Computed values

PBEsol run on TiB₂ in No. 191, AlB2-type structure, in tension along [2-1-10], other stresses relaxed finished: true tensile stress (at 15% tensile strain) = 65.1 GPa, true tensile stress (at 17.5% tensile strain) = 70.2 GPa
r2SCAN run on HfN in No. 225, in tension along [111], other stresses relaxed (remark: past the first instability in r2SCAN) finished: true tensile stress (at 35% tensile strain) = 94.3 GPa, true tensile stress (at 37.5% tensile strain) = 97.3 GPa, true tensile stress (at 40% tensile strain) = 99.1 GPa, true tensile stress (at 42.5% tensile strain) = 100.1 GPa, true tensile stress (at 45% tensile strain) = 99.9 GPa, true tensile stress (at 47.5% tensile strain) = 98.8 GPa